DFT results

harmonic transition-state theory on RPBE//rev-vdW-DF2 gives *HCOOH → *HCOO + *H on PF<sub>3</sub>*-precovered Mo(110), 3.6 PF<sub>3</sub>* nm⁻² (A = 1.12 nm²) (remark: any barrier to entering the layer is left out) a log10 of the reactive sticking probability at 300 °C, assuming no blocking by the layer of -2.9.